| formula | case | method | remark | segregation energy from its most stable site in bulk CuAl2 (negative if bound) [eV] |
|---|---|---|---|---|
| interstitial C at the asymmetric 31° grain boundary (-5 -3 4)/(-3 2 1) in θ-CuAl2 | site ranked 2 of 95 from the most stable by a learned potential, 0.91 solute atoms per nm² | RPBE | not checked against measurements | -0.41 |